DFT results

compound; space group; system; method; remark; result
(CH3)2NNH2* dissociation into N(CH3)2* and NH2* on Mo(110) with 3.6 preadsorbed PF3 per nm²; -; 1.12 nm² cell; harmonic transition-state theory on r²SCAN+rVV10//rev-vdW-DF2; "the same calculation in rev-vdW-DF2 missed its lab check on clean surfaces' barriers; any barrier to entering the layer is left out; may be too fast, as any rise to the separated fragments isn't counted"; log10 of the reaction probability per collision from the gas (300 °C, if the layer doesn't block it) 0.0
amorphous In-Ga-Zn-O (In:Ga:Zn = 1:1:4); -; "Zn atom (with a share of the trapped electrons; neighbours O at 1.94 and 2.06 Å; nearest metal Zn at 2.50 Å; 1.07 Å from the defect) at an O vacancy with one H 2.9 Å away (charge -1; as H on metal; the missing O was bonded to 4 Zn; the metals nearest to the vacant site are Zn at 1.1 Å, Zn at 1.6 Å, Zn at 2.2 Å, Zn at 3.2 Å and Zn at 3.3 Å)"; r²SCAN ΔSCF; "not checked against measurements; a learned potential made the glass; metals trap two of the electrons, and in HSE06 such forms are almost never as stable as charge +1; includes a lasting rearrangement of the glass; without the cell's charged background, about 0.2 eV higher per unit of positive charge"; core-level Zn 2p binding-energy shift (relative to its element's mean in the defect-free film) 0.37 eV
alpha-Al2O3; -; yttrium–chlorine defect pair (Y_Al–Cl_O), charge +2, spin 1/2, about C1 symmetry, nucleus: Y with 9 O at 2.07 to 3.01 Å and 1 Cl at 2.55 Å, part of the defect, 4.1 Å from the atom with the most spin; r²SCAN on HSE06 geometries; the isotropic part lacks core polarization; "isotropic ⁸⁹Y hyperfine coupling a -9.09 MHz; axial ⁸⁹Y hyperfine coupling b (A∥ = a + 2b) -3.56 MHz"
bilayer GaSe (parallel, AbbA BccB → AbbA CaaC sliding); -; at +2% biaxial strain, sites lettered from the bottom, anions in capitals; rev-vdW-DF2; "the same calculation in r2SCAN+rVV10 missed its lab check; sensitive to the choice of valence shells"; width of a shear domain wall (Frenkel-Kontorova model) 3.95 nm
2H-WSe2; P63/mmc; O on Se's site next to interstitial H, 2H polytype, at the measured lattice, charge 0, C3v symmetry; HSE06 hybrid DFT; -; bond length O-H (at the defect, 72-site cell, one k-point) 0.984 Å
reaction Ir(cyclo[CCH2CH2CHCHCH2CH2CH])(Cp)* → Ir(Cp)* + cyclo[CCH2CH2CHCHCH2CH2CH]* on Ir(100); -; -; harmonic transition-state theory on RPBE//rev-vdW-DF2; "an adsorbate's ring lies on the surface, and has nearly left its metal; the saddle is mainly another motion than the bond's breaking; further bonds break past the saddle"; "log10 of the forward rate constant in s⁻¹ (200 °C) 4.8; log10 of the forward rate constant in s⁻¹ (300 °C) 6.4; log10 of the forward rate constant in s⁻¹ (400 °C) 7.6"
α-cristobalite SiO2(101) with 4.9 OCH3 per nm²; -; "surface C atom (bonded to 3 H, and to S of the adsorbate; 0.8 Å above the adsorbate-free surface's top heavy atom) beside reacted EtSH (split into C3H8S (with CH3 from the slab, with no bond to the surface) and H (on O)), coverage 0.61 per nm²"; r²SCAN on r²SCAN+rVV10 geometries; other products may be lower; "Bader charge of C (ground state) -0.16 e; Bader charge of C (with the core hole, counting its charge) -1.15 e"
bare β-Ga2O3(010); -; "surface O atom (bonded to 2 Ga, and to Ga of the adsorbate; 0.1 Å below the adsorbate-free surface's top heavy atom) beside reacted GaEt3 (split into C4H10Ga (on O) and C2H5 (on Ga)), coverage 0.73 per nm²"; HSE06 ΔSCF on r²SCAN+rVV10 geometries; "its lab check passed, but had no case like this; the surface is metastable, as it has a lower form; other products may be lower"; "core-level O 1s binding energy (from the vacuum level of the adsorbate-free surface, calibrated to one measured line) 536.29 eV; core-level O 1s binding-energy shift (relative to the substrate's own line) 0.00 eV"
HfO2; -; struck O lattice atom, monoclinic baddeleyite structure, axes a < b < c, β = 99°, bonded to 3 Hf, 192-atom cell at 0 K, kicked along [0.28 -0.91 -1], 45° from pointing at a bonded neighbour, on a line that passes 0.3 Å from the O atom 2.5 Å ahead; r²SCAN molecular dynamics; -; farthest excursion of the struck atom (after a recoil of 42.8 eV) 2.57 Å
first transition state in the aqueous cleavage of the Si-O bond of Si(OH)3-OH by water; -; "no further explicit waters, etchant at 1 mol/L, associative path; at this point: Si-O forms"; ωB97M-V/SMD//B3LYP-D4; -; "Si-O Wiberg bond order (bond to the leaving group) 0.64; intrinsic atomic orbital charge on the central Si 1.90 e; intrinsic atomic orbital charge on the leaving O -0.95 e; Si-O Wiberg bond order (forming bond) 0.36"
Mo2C; Pbcn; Li solute, rich limits set by the pure elements or spontaneous vacancies, ignoring other compounds; optB86b-vdW on r²SCAN geometries; the same calculation in r2SCAN missed its lab check; "equilibrium activation energy of diffusion by Mo vacancies, from its most stable site (Mo-rich) 5.36 eV; equilibrium activation energy of diffusion by Mo vacancies, from its most stable site (C-rich) 5.08 eV"
post-reaction complex for the gas-phase ligand metathesis Nb(CH3)3Cl2 + Zn(C2H5)2 → Nb(C2H5)(CH3)2Cl2 + Zn(C2H5)(CH3); -; singlet; PW6B95-D3(BJ)//ωB97X-D3(BJ); not checked against measurements; enthalpy at 298 K relative to the separated reactants -36.8 kJ/mol